Computed values

[DFT-PBEsol] orthorhombic TaWSi4 (Cmmm, no. 65), (010) facet, 8.0 Å thick layer: average nearest-neighbor distance = 2.535 Å, slab thickness between the outermost nuclei = 6.377 Å, shortest interatomic distance = 2.515 Å
[DFT-PBE] hexagonal ordered PdSe0.5Te0.5 (P-6m2, no. 187), (11-20) facet, 6.1 Å thick layer: average nearest-neighbor distance = 2.608 Å, slab thickness between the outermost nuclei = 4.037 Å, shortest interatomic distance = 2.573 Å